Calculated properties

Within HSE06+SOC, electrons as charge carriers in F2 O1 Te1 (#4) is found to have a Seebeck coefficient at 300 K (doping 1e+18 per cm³) of -584 μV/K, a Seebeck coefficient at 300 K (doping 1e+19 per cm³) of -386 μV/K, a Seebeck coefficient at 300 K (doping 1e+20 per cm³) of -197 μV/K and a Seebeck coefficient at 300 K (doping 1e+21 per cm³) of -60 μV/K.